CoCuSnBi in P3m1, #156 / DFT (LDA) / average DOS within approximately ±0.4 eV of the Fermi level 0.685 states/eV per atom
CuNiAl12 in R-3, #148 / TM / average DOS within approximately ±0.4 eV of the Fermi level 0.397 states/eV per atom / enthalpy of mixing ΔH_mix from the R-3 end members NiAl6 and CuAl6 -0.213 meV/atom
Sc8C5 in C2/m, #12 / r²SCAN+SOC / average DOS within approximately ±0.4 eV of the Fermi level 0.506 states/eV per atom
C49 HfSi2 in Cmcm, Pb substituting for Si (next to 4 Hf and 4 Si), 5% Pb / DFT-PBEsol / average DOS within approximately ±0.4 eV of the Fermi level 0.277 states/eV per atom
Pd2AuZn3 in P4/mmm, #123, neutral antisite Pd on the Au sublattice, 24-atom supercell / DFT-PBEsol / average DOS within approximately ±0.4 eV of the Fermi level 0.286 states/eV per atom
La2Ir4ZnGe3 in P-4m2, #115, neutral Ir-site vacancy (site 1 of 3), 30-atom supercell / mBEEF / average DOS within approximately ±0.4 eV of the Fermi level 0.551 states/eV per atom
Pt5Pd7 in Cm, #8 / HSE12 / average DOS within approximately ±0.4 eV of the Fermi level 1.064 states/eV per atom
Mn3GaC in R-3m, #166, Hg substituting for Ga, 1 out of 7 / DFT-r2SCAN / average DOS within approximately ±0.4 eV of the Fermi level 0.458 states/eV per atom / spin polarisation near the Fermi level -30.23 % / cell spin magnetic moment 68.63 μ_B / highest spin moment of any atom 3.183 μ_B